DFT-HSE06 run on monoclinic Ru7Ga3 (C2/m) finished: formation energy = -0.1 eV/atom